DFT results

MgZnGe2As4 in I-4; PBEsol+D3(BJ); bulk elastic modulus: 69 GPa
Al$_{3}$LaPt in I4mm, #107; PBEsol; bulk elastic modulus: 98 GPa
ClSbSr$_{2}$ in R$\bar{3}$m, #166; PBEsol; bulk elastic modulus: 25 GPa
Cd$_{5}$HgSSe$_{5}$ in R3, #146; Stillinger-Weber (force field); bulk elastic modulus: 54 GPa
BaS$_{3}$Si in C2/m, #12; MACE-MPA-0 (machine-learned potential); bulk elastic modulus: 27 GPa
Cu$_{4}$LaZn in F$\bar{4}$3m, #216; HSE06; bulk elastic modulus: 86 GPa
MgPb$_{2}$S$_{5}$Sn$_{2}$ in R$\bar{3}$m, #166; PBEsol; bulk elastic modulus: 63 GPa
GePd$_{2}$Sb in Pmc2$_{1}$, #26; PBEsol; bulk elastic modulus: 116 GPa